DFT results

Q: What does r2SCAN give for Mg-substituted wurtzite GaN, 18.8% on cation sites, with 6.25% of N sites vacant to compensate (zero stress, single Ga$_{39}$Mg$_{9}$N$_{45}$ SQS, monodomain state) (remark: not checked against measurements)?
A: The piezoelectric stress constant e33 is 0.89 C m⁻², the piezoelectric stress constant e31 is -0.39 C m⁻², the piezoelectric stress constant e15 is -0.29 C m⁻² and the e$_{31}$,f is -0.64 C m⁻².

Q: What does r2SCAN give for polar orthorhombic (Pca21) Hf$_{0.75}$Zr$_{0.25}$O$_{2}$ with Ga on 6.25% of the cation sites and compensating vacancies on 1.56% of the O sites (cell and ions relaxed to zero stress, single Hf$_{23}$Zr$_{7}$Ga$_{2}$O$_{63}$ SQS cell, single-domain state, 1 along the long axis, 3 along P measured from the fluorite phase) (remark: not checked against measurements)?
A: The piezoelectric stress constant e33 is -1.23 C m⁻², the piezoelectric stress constant e31 is -2.08 C m⁻², the piezoelectric stress constant e32 is -1.59 C m⁻², the piezoelectric stress constant e15 is -0.37 C m⁻² and the piezoelectric stress constant e24 is 0.78 C m⁻².